First-principles data

PBEsol+DMFT gives RuAsP (P2/m, no. 10) a largest paramagnetic-state d-shell local moment at long times of 0.057 μB and a largest instantaneous d-shell magnetic moment of 1.416 μB.

PBEsol+DMFT gives Sr$_2$NiZn$_2$P$_3$ (P6$_3$/mmc, no. 194) a largest paramagnetic-state d-shell local moment at long times of 0.236 μB and a largest instantaneous d-shell magnetic moment of 0.971 μB.

PBEsol+DMFT gives Ni2GeO4 (Fd-3m) a largest paramagnetic-state d-shell local moment at long times of 1.872 μB and a largest instantaneous d-shell magnetic moment of 1.906 μB.

PBEsol+DMFT gives CrNi$_{14}$Cu (P4/mmm, no. 123) a largest paramagnetic-state d-shell local moment at long times of 2.608 μB and a largest instantaneous d-shell magnetic moment of 3.172 μB.

PBEsol+DMFT predicts that a (001) film of Cr2ZrS4 (about 11 Å thick (on the ordered crystal's own axes), with Te for the outermost S) has a largest paramagnetic-state d-shell local moment at long times of 2.608 μB and a largest instantaneous d-shell magnetic moment of 3.054 μB.

PBEsol+DMFT predicts that the (001) surface of Co4GaSe8 (F-43m) (10.0 Å film) has a largest paramagnetic-state d-shell local moment at long times of 0.182 μB, a largest instantaneous d-shell magnetic moment of 1.400 μB and a quasiparticle mass renormalisation of 1.238.

PBEsol+DMFT gives dhcp FeH (P6$_3$/mmc, no. 194) a largest paramagnetic-state d-shell local moment at long times of 1.481 μB, a largest instantaneous d-shell magnetic moment of 2.201 μB and a quasiparticle mass renormalisation of 3.185.

PBEsol+DMFT gives $\mathrm{Li_{i}}^{0}$ in MnO$_2$ (Pnnm, no. 58) (supercell size: 24 atoms) a largest paramagnetic-state d-shell local moment at long times of 2.895 μB and a largest instantaneous d-shell magnetic moment of 3.111 μB.